Formula & Symmetry & Functional & Result \\
\hline
tetragonal BaHf2As2 & I4/mmm, #139 & optB86b-vdW & V/N 25.2 Å³/atom \\
Sn2H3Br & Cmcm & DFT-LDA & enthalpy of formation -0.18 eV atom⁻¹ \\